Calculated properties

Formula & Symmetry & System & Method & D(E) averaged from about 0.4 eV below to about 0.4 eV above E$_F$ [states/eV per atom] \\
\hline
Mo$_2$NbS$_8$Sn & Amm2, #38 & ε_[001] = -2.4%, uniaxial & GFN1-xTB (tight binding) & 0.550 \\